Computed values

* bare Cu(111), reaction C4H3S* + H2O → thiophene + OH* at a full inhibitor layer of thiophene (bound by thiophene → C4H3S* + ½ H2; 4.7 per nm²), 1.48 nm² cell: rev-vdW-DF2//r2SCAN+rVV10 (remark: r2SCAN+rVV10 missed its lab check on layers' densities and losses; a higher saddle may lie on the way; the reference surface relaxed to a lower form; the surface rearranged as it relaxed) transition-state energy (relative to the separated reactants) 0.71 eV
* a-HfO2 with a surface OH coverage of 6.7 per nm², reaction O-H* + ZnEt2 → O-ZnEt* + C2H6 (ZnEt2 = diethylzinc) at a full inhibitor layer of butanethiol (bound by BuSH + OH* → C4H9S* + H2O; 3.3 per nm²), less one molecule per cell,, cell footprint 1.19 nm²: r2SCAN+rVV10 (remark: not checked against measurements; one patch of a glass that a learned potential made) transition-state energy (relative to the separated reactants) -0.20 eV, activation barrier (from the adsorbed state) 0.57 eV, shift of the transition-state energy by the inhibitor (inhibited less uninhibited surface, each at its best site) 0.25 eV, reaction energy (from the separated reactants to the adsorbed products) -2.11 eV, reaction energy (from the separated reactants to the separated products) -1.71 eV
* F-covered TiN(111) with all sites of the next N plane occupied by F, reaction MoOCl4 → MoCl4* + O* (in which further bonds part too), cell footprint 0.93 nm²: optB88-vdW//r2SCAN+rVV10 (remark: r2SCAN+rVV10 missed its lab check on barriers; a structure isn't fully relaxed; its electronic state is in doubt; other bonds change too; the path was followed in a higher electronic state; the saddle may be that of another motion) transition-state energy (relative to the separated reactants) -0.55 eV, largest barrier from a minimum on the path itself 1.19 eV
* clean Ru(0001), reaction SiH2(NEt2)2 → C8H21N2Si* + H* (by C-H scission; SiH2(NEt2)2 = bis(diethylamino)silane) at a full inhibitor layer of butanethiol (bound by BuSH → C4H9S* + ½ H2; 5.7 per nm²), cell footprint 1.57 nm²: r2SCAN+rVV10 (remark: not checked against measurements; a higher saddle may lie on the way; an unconfirmed saddle; the inhibitors move aside, over an unknown barrier) transition-state energy (relative to the separated reactants) 2.25 eV, activation barrier (from the adsorbed state) 2.86 eV, shift of the transition-state energy by the inhibitor (inhibited less uninhibited surface, each at its best site) 5.92 eV
* a-SiO2 with a surface OH coverage of 4.1 per nm², reaction O-H* + Ir(MeCp)(chd) → O-Ir(MeCp)(chd·H)* (Ir(MeCp)(chd) = (1,3-cyclohexadiene)(methylcyclopentadienyl)iridium) at a full inhibitor layer of (dimethylamino)trimethylsilane (bound by SiMe3(NMe2) + H* → SiC3H9* + C2H7N; 2.8 per nm²), less one molecule per cell,, cell footprint 1.45 nm²: HSE06-D3(BJ)//r2SCAN+rVV10 (remark: not checked against measurements; one patch of a glass that a learned potential made; the slab has a lower form) transition-state energy (relative to the separated reactants) 1.61 eV, activation barrier (from the adsorbed state) 2.40 eV, shift of the transition-state energy by the inhibitor (inhibited less uninhibited surface, each at its best site) 1.67 eV, reaction energy (from the separated reactants to the adsorbed products) 0.73 eV
* clean W(110), reaction Mo(NMe2)4 → C8H23MoN4* + H* (by C-H scission; Mo(NMe2)4 = tetrakis(dimethylamido)molybdenum) at a full inhibitor layer of aniline (bound by aniline → C6H6N* + ½ H2; 2.7 per nm²), cell footprint 1.48 nm²: optB88-vdW//r2SCAN+rVV10 (remark: not checked against measurements; the inhibitors move aside, over an unknown barrier) transition-state energy (relative to the separated reactants) 0.07 eV, activation barrier (from the adsorbed state) 1.07 eV, shift of the transition-state energy by the inhibitor (inhibited less uninhibited surface, each at its best site) 3.72 eV, reaction energy (from the separated reactants to the adsorbed products) -0.38 eV